Computed values

* Pt2Au (I4/mmm), (110) surface, 7.9 Å film: HSEsol calculated band gap 0.00 eV
* Pd2Sn (Pnma), Bi substituting for Sn, 1 in 8: r²SCAN+D3(BJ)+SOC (remark: doubtful: it includes the strain energy of another functional's geometry) substitution energy 1.34 eV
* SnHfSe3 (P21/m), sheet, 1 layer: r²SCAN+rVV10 energy of cleavage 0.27 J/m^2
* Al₂Ga₂Se₄TeS (#1): HSE06 hybrid DFT formation energy -0.81 eV/atom
* Pt28BiSi41 (P-6): HSE06 hybrid DFT DOS near EF (about ±0.4 eV) 0.227 states/eV per atom
* In2AuCoSb2 (R-3m), (11-20) surface, 6.7 Å film: HSE06 hybrid DFT electron work function 4.44 eV
* SrCo₂Ga₂ (#139): DFT (PBEsol) volume per atom 17.3 Å3/atom
* WRh₆Sn (#123), molybdenum-for-tungsten substitution (Mo_W), 1 in 4: HSE06 hybrid DFT DOS near EF (about ±0.4 eV) 0.409 states/eV per atom
* Li₃TaO₄ (trilithium tantalate) (#13), platinum-for-lithium substitution (Pt_Li) (site 3 of 3), 1 in 12: DFT (PBEsol) lattice parameter along the a axis 5.197 Å, unit cell dimension b 6.172 Å, cell length c 5.109 Å, average distance from the dopant site to its 6 nearest neighbors 2.352 Å, relative change in mean atomic volume 5.153 %
* HfSiC₂ (#115), neutral missing hafnium atom (v_Hf), 32-atom cell: WC calculated largest Eg near the Fermi energy 0.803 eV, calculated E_gap (HOMO-LUMO) 0.803 eV
* Cu₂SnTe₃ (#9): DFT-LDA calculated band gap 0.00 eV
* CuSO₄ (copper sulphate), nitrogen-for-oxygen substitution (N_O) (1-fold site) in a sheet, 1 in 16: PBEsol+D3(BJ) (remark: not the ground state) net magnetic moment of the simulation cell (spin only) 3 μB, maximum local spin moment 0.505 μB
* BaTiBi₃ (#194), strontium-for-barium substitution (Sr_Ba), 1 in 6: r2SCAN meta-GGA DOS near EF (about ±0.4 eV) 0.585 states/eV per atom
* CdHgSeTe (#26): HISS calculated band gap 0.98 eV
* Hf₂SnS₃Se₃ (#156), aluminum-for-tin substitution (Al_Sn), 1 in 4: DFT (PBEsol) (remark: doubtful: it includes the strain energy of another functional's geometry) substitution energy -0.99 eV
* TlCl (Fm-3m), (001) surface, 12.7 Å film: HSE06 hybrid DFT calculated smallest direct gap 3.927 eV; vs measured: bulk TlCl (Pm-3m): smallest direct gap = 3.42 eV